We ran TM on monoclinic Ag₅SnSe₆ in C2/m, monoclinic and found that its N(E) within ~0.4 eV of E_F is 0.415 states/eV per atom.